| Compound | Case | Theory | Sn–O_LG distance (LG: leaving group) [Å] | Magnitude of the imaginary wavenumber [1/cm] | tin–fluorine separation along the forming bond [Å] | Angle between the forming bond and the leaving-group bond [degrees] |
|---|---|---|---|---|---|---|
| transition state of the first step in aqueous-phase Sn-O cleavage of the SnO2 model compound Sn(OH)2F-OSn(OH)3 by F⁻ | 3 further explicit waters, etchant at 1 mol/L, a path on which the metal first binds the new group; at this point: Sn-F forms | B3LYP-D4/C-PCM | 2.126 | 85 | 2.986 | 74 |